Within transition-state theory on r²SCAN+rVV10, the reaction Ru(tmm)(CO)3 → Ru(tmm)(CO)2* + CO (Ru(tmm)(CO)3 = tricarbonyl(trimethylenemethane)ruthenium) at a full inhibitor layer of (3-aminopropyl)triethoxysilane (bound by APTES + H* → SiC7H18NO2* + C2H6O; 0.7 per nm²) on methylated a-SiO2 representing SiOCH, with surface densities of 2.8 nm⁻² for Si-CH3 and 1.4 nm⁻² for OH (1.45 nm² surface unit cell, gas-phase pressure of 10 Pa) (remark: not checked against measurements; one patch of a glass that a learned potential made; the slab may have a lower form; with estimated vibrations) is found to have a log10 of the site-normalised net rate (s⁻¹) at 150 °C, parallel reactions not considered of -17.0, a log10 of the site-normalised net rate (s⁻¹) at 250 °C, parallel reactions not considered of -13.8 and a log10 of the site-normalised net rate (s⁻¹) at 350 °C, parallel reactions not considered of -11.7.
The reaction HfCl4 → HfCl3* + Cl* at a full inhibitor layer of (dimethylamino)trimethylsilane (bound by SiMe3(NMe2) → SiC3H9* + C2H6N*; 1.1 per nm²), less one molecule per cell, on ruthenium (0001) surface with an ordered (2×2) oxygen adlayer in hcp hollows at 1/4 monolayer coverage (slab cell with a surface area of 1.76 nm²) was studied in rev-vdW-DF2//r²SCAN+rVV10 (remark: not checked against measurements), where its E_TS − E(separated reactants) equals -2.02 eV, its E_a from the adsorbed state equals 0.48 eV, its transition-state destabilization by the inhibitor (positive if raised), inhibited minus uninhibited surface at their respective best sites equals -0.12 eV and its reaction energy from the separated reactants to the adsorbed products equals -2.28 eV.
Within transition-state theory on optB88-vdW//r²SCAN+rVV10, MoO2Br2 adsorbed on a full inhibitor layer of butanethiol (bound by BuSH → C4H9S* + ½ H2; 6.1 per nm²), less one molecule per cell, on clean W(110) surface (slab cell with a surface area of 1.48 nm²) (remark: not checked against measurements; it binds more strongly between the inhibitors; the adsorbed precursor is ionized, so this holds only at about one per cell; the reference layer relaxed to a lower form; with estimated vibrations) is found to have an Arrhenius E_a for molecular desorption at 400 °C of 0.98 eV, a base-10 logarithm of the rate constant for desorption of the intact molecule in s⁻¹ at 250 °C of 7.5, a base-10 logarithm of the rate constant for desorption of the intact molecule in s⁻¹ at 400 °C of 9.6 and a base-10 logarithm of the rate constant for desorption of the intact molecule in s⁻¹ at 550 °C of 11.0.
The reaction Co(C5H5)* + H2 → CoH(C5H5)* + H* (with that H on an atom that held the fragment) on TiN(111), with a full layer of O in the places of the next N, and H on one O in three, carrying the product of O-H* + CoCp2 → O-Co(C5H5)* + CpH (0.93 nm² cell, gas at 10 Pa) was studied in transition-state theory on rev-vdW-DF2//r²SCAN+rVV10 (remark: not checked against measurements; the precursor's own reaction is doubtful; the product can fall back, so it assumes a further step that takes 1 s; the reference surface isn't in its lowest form; with estimated vibrations), where its log10 of the site-normalised net rate (s⁻¹) at 150 °C, parallel reactions not considered equals -15.3, its log10 of the site-normalised net rate (s⁻¹) at 250 °C, parallel reactions not considered equals -14.7, its log10 of the site-normalised net rate (s⁻¹) at 350 °C, parallel reactions not considered equals -14.3 and its log10 of the site-normalised net rate (s⁻¹) at 450 °C, parallel reactions not considered equals -14.0.